First-principles data

Within HLE16, Ga4C3 (C2/m) is found to have an onset of strong absorption (10 per μm) of 2.537 eV, a reflectance at 589 nm of 31.78 %, a refractive index at 589 nm of 3.576, an extinction coefficient at 589 nm of 0.157, a refractive index at 193 nm of 2.625 and an extinction coefficient at 193 nm of 2.170.
ordered BaN₃Br₀.₅Cl₀.₅ (Pm, monoclinic) was studied in RS-DDH, where its onset of strong absorption (10 per μm) equals 6.802 eV, its reflectance at 589 nm equals 8.462 %, its refractive index at 589 nm equals 1.821, its extinction coefficient at 589 nm equals 0.000, its refractive index at 193 nm equals 2.413 and its extinction coefficient at 193 nm equals 0.001.
Within r2SCAN meta-GGA, Na₆S₂O₉ (I4/mmm, tetragonal) is found to have an onset of strong absorption (10 per μm) of 5.442 eV, a reflectance at 589 nm of 4.604 %, a refractive index at 589 nm of 1.546, an extinction coefficient at 589 nm of 0.000, a refractive index at 193 nm of 1.653 and an extinction coefficient at 193 nm of 0.055.
ordered Si₀.₅Ge₀.₅O₂ (I4̄, tetragonal) was studied in mBJ, where its onset of strong absorption (10 per μm) equals 8.682 eV, its reflectance at 589 nm equals 2.852 %, its refractive index at 589 nm equals 1.406, its extinction coefficient at 589 nm equals 0.000, its refractive index at 193 nm equals 1.496 and its extinction coefficient at 193 nm equals 0.000.